| Crystal | Space group | Case | Theory | Remark | Result |
|---|---|---|---|---|---|
| CuInCl₄ | No. 10 | under an applied pressure of 4 GPa | PBE+D3(BJ) | - | longest Cu bond length in the first coordination shell 2.489 Å; ΔV/V0 -11.76 % |
| beta-Cu₂P₂O₇ | - | ε_biax = -1% in the (100) plane | DFT-PBEsol | not the ground state | longest Cu bond length in the first coordination shell 1.969 Å; out-of-plane strain ε⊥ for the (100) orientation 0.746 % |
| CuMnO₂ | No. 2 | ε_biax = -1.2% in the (100) plane | DFT-PBEsol | - | longest Cu bond length in the first coordination shell 1.814 Å; out-of-plane strain ε⊥ for the (100) orientation 1.271 % |
| CoNiCu₂ | No. 25 | under uniaxial strain of +2% in the [100] direction | DFT-PBE | - | longest Cu bond length in the first coordination shell 2.646 Å |
| CuGeO₂ | No. 36 | - | DFT-PBE | - | longest Cu bond length in the first coordination shell 2.025 Å |
| Cu₃TaAs₂I₂ | No. 35 | - | DFT-PBEsol | doubtful | longest Cu bond length in the first coordination shell 3.041 Å |
| Cu₆STe₅ | No. 25 | - | PBE+D3(BJ) | - | longest Cu bond length in the first coordination shell 2.713 Å |
| AuCuIn | No. 63 | ε_biax = -1% in the (001) plane | DFT-PBE | - | longest Cu bond length in the first coordination shell 2.859 Å; out-of-plane strain ε⊥ for the (001) orientation 1.063 % |
| Ni₂Cu₃ | No. 12 | ε_biax = +2.4% in the (001) plane | DFT-PBE | - | longest Cu bond length in the first coordination shell 2.600 Å; out-of-plane strain ε⊥ for the (001) orientation -2.629 % |
| CuH₄CoO₄ | No. 2 | under uniaxial strain of -0.8% in the [100] direction | rVV10 | - | longest Cu bond length in the first coordination shell 2.033 Å; mean transverse normal strain 0.279 % |
| Nb2CuAl | Pmmm | +2% biaxial strain in the (001) plane | DFT-r2SCAN | - | longest Cu bond length in the first coordination shell 2.891 Å; out-of-plane strain ε⊥ for the (001) orientation -1.839 % |
| CuSbS₂ | No. 62 | under uniaxial strain of +0.5% in the [001] direction | DFT-PBEsol | - | longest Cu bond length in the first coordination shell 2.289 Å; mean transverse normal strain -0.140 % |